When SnGe (P63/mmc) is calculated with PET-OMAD-S (machine-learned potential), the energy difference ΔE with respect to the I-4m2 phase is 40.35 meV per atom.